First-principles data

According to DD-RSH-CAM, SrGa$_{2}$B$_{2}$O$_{7}$ (R32) has a computed minimum direct energy gap of 8.514 eV. According to PET-MAD-S 1.6+D3(BJ) (machine-learned potential), MgHgZn$_{2}$S$_{4}$ (R3m) (ε$_{biax}$ = +1.2% in the (0001) plane) has an average volume per atom of 21.8 Å3/atom.